SiC (P63mc), single Shockley stacking fault (3,1) on (0001), 4H polytype, Zhdanov numbers counted towards the Si face, under 2% tensile biaxial strain in the plane by r²SCAN -> expansion normal to the fault 0.001 Å, step in an electron's potential energy across the fault (going towards the cation face) -0.005 eV
BN (F-43m), intrinsic stacking fault on (111), under 2% tensile biaxial strain in the plane by r²SCAN -> expansion normal to the fault 0.041 Å, step in an electron's potential energy across the fault (going towards the cation face) 0.110 eV
GaAs (gallium(III) arsenide) (F-43m, No. 216), extrinsic-type stacking fault on the (111) plane by r²SCAN -> expansion normal to the fault 0.031 Å, step in an electron's potential energy across the fault (going towards the cation face) -0.001 eV